First-principles data

Calculations on Ba3GaN3 in P63/m with DFT-HSE06 yield a BTE-calculated κ_latt in the direction of easiest heat flow at 300 K (DFT-HSE06) of 3.18 W m-1 K-1. With HSE06+D3, we obtain for BiSbSeBr in R-3m (temperature: 300) (remark: without scattering by electrons, k-mesh untested) a BTE-calculated κ_latt in the direction of easiest heat flow at 300 K (DFT-HSE06) of 3.44 W m-1 K-1, an isotropic average of κ_l at 300 K in the absence of isotopic disorder (HSE06 Boltzmann transport calculation) of 2.54 W m-1 K-1, a κ_lat (a axis, 300 K, HSE06 BTE) of 3.44 W m-1 K-1, a b-axis lattice thermal conductivity at 300 K (HSE06, phonon BTE) of 3.44 W m-1 K-1 and a component of the lattice thermal conductivity tensor along c at 300 K (DFT-HSE06, BTE) of 0.66 W m-1 K-1. With DFT-HSE06, we obtain for α-Zn3(PO4)2 in C2/c (temperature: 300) a BTE-calculated κ_latt in the direction of easiest heat flow at 300 K (DFT-HSE06) of 3.80 W m-1 K-1, an isotropic average of κ_l at 300 K in the absence of isotopic disorder (HSE06 Boltzmann transport calculation) of 3.38 W m-1 K-1, a relative contribution of four-phonon processes to the scattering of heat-carrying modes at 300 K, from the Boltzmann transport equation with HSE06 of 26.5 %, a phonon mean free path at 50% cumulative lattice thermal conductivity at 300 K (BTE, HSE06) of 42.3 nm, a κ_lat (a axis, 300 K, HSE06 BTE) of 3.74 W m-1 K-1 and a b-axis lattice thermal conductivity at 300 K (HSE06, phonon BTE) of 3.70 W m-1 K-1. With DFT-HSE06, we obtain for La3Au3Bi4 in I-43d a BTE-calculated κ_latt in the direction of easiest heat flow at 300 K (DFT-HSE06) of 1.57 W m-1 K-1. With DFT-HSE06, we obtain for ordered Ga0.25Al0.75N in Pm a BTE-calculated κ_latt in the direction of easiest heat flow at 300 K (DFT-HSE06) of 175.93 W m-1 K-1. With DFT-HSE06, we obtain for ordered Mg0.8Cd0.2Te in R3m a BTE-calculated κ_latt in the direction of easiest heat flow at 300 K (DFT-HSE06) of 9.10 W m-1 K-1 and a relative increase in HSE06 κ_ph at T = 300 K with all elements monoisotopic of 3.6 %. Calculations on MgCr2S4 in C2/m (temperature: 300, grain: 50) with DFT-HSE06 (remark: without scattering by spins) yield a BTE-calculated κ_latt in the direction of easiest heat flow at 300 K (DFT-HSE06) of 15.49 W m-1 K-1, an isotropic average of κ_l at 300 K in the absence of isotopic disorder (HSE06 Boltzmann transport calculation) of 10.56 W m-1 K-1, a κ_lat (a axis, 300 K, HSE06 BTE) of 5.60 W m-1 K-1, a b-axis lattice thermal conductivity at 300 K (HSE06, phonon BTE) of 15.49 W m-1 K-1 and a component of the lattice thermal conductivity tensor along c at 300 K (DFT-HSE06, BTE) of 10.81 W m-1 K-1. With DFT-HSE06, we obtain for Mg2Si5N8 in Cc a BTE-calculated κ_latt in the direction of easiest heat flow at 300 K (DFT-HSE06) of 13.82 W m-1 K-1. With DFT-HSE06, we obtain for pseudobrookite Sc2TiO5 (temperature: 300) a BTE-calculated κ_latt in the direction of easiest heat flow at 300 K (DFT-HSE06) of 9.78 W m-1 K-1, an isotropic average of κ_l at 300 K in the absence of isotopic disorder (HSE06 Boltzmann transport calculation) of 9.42 W m-1 K-1, a relative contribution of four-phonon processes to the scattering of heat-carrying modes at 300 K, from the Boltzmann transport equation with HSE06 of 7.1 %, a phonon mean free path at 50% cumulative lattice thermal conductivity at 300 K (BTE, HSE06) of 40.4 nm, a κ_lat (a axis, 300 K, HSE06 BTE) of 9.71 W m-1 K-1 and a b-axis lattice thermal conductivity at 300 K (HSE06, phonon BTE) of 8.73 W m-1 K-1. With DFT-HSE06, we obtain for ZrSi2O6 in C2/c (temperature: 300) a BTE-calculated κ_latt in the direction of easiest heat flow at 300 K (DFT-HSE06) of 12.92 W m-1 K-1, an isotropic average of κ_l at 300 K in the absence of isotopic disorder (HSE06 Boltzmann transport calculation) of 10.08 W m-1 K-1, a relative contribution of four-phonon processes to the scattering of heat-carrying modes at 300 K, from the Boltzmann transport equation with HSE06 of 11.8 %, a phonon mean free path at 50% cumulative lattice thermal conductivity at 300 K (BTE, HSE06) of 47.8 nm, a κ_lat (a axis, 300 K, HSE06 BTE) of 8.78 W m-1 K-1 and a b-axis lattice thermal conductivity at 300 K (HSE06, phonon BTE) of 8.95 W m-1 K-1. With DFT-HSE06, we obtain for LuInO3 in Ibca (temperature: 300) a BTE-calculated κ_latt in the direction of easiest heat flow at 300 K (DFT-HSE06) of 10.10 W m-1 K-1, an isotropic average of κ_l at 300 K in the absence of isotopic disorder (HSE06 Boltzmann transport calculation) of 9.50 W m-1 K-1, a relative contribution of four-phonon processes to the scattering of heat-carrying modes at 300 K, from the Boltzmann transport equation with HSE06 of 2.9 %, a phonon mean free path at 50% cumulative lattice thermal conductivity at 300 K (BTE, HSE06) of 110.7 nm, a κ_lat (a axis, 300 K, HSE06 BTE) of 10.10 W m-1 K-1 and a b-axis lattice thermal conductivity at 300 K (HSE06, phonon BTE) of 9.55 W m-1 K-1. Calculations on BaMg3GeN4 in Cm with DFT-HSE06 yield a BTE-calculated κ_latt in the direction of easiest heat flow at 300 K (DFT-HSE06) of 10.28 W m-1 K-1 and a relative increase in HSE06 κ_ph at T = 300 K with all elements monoisotopic of 2.12 %.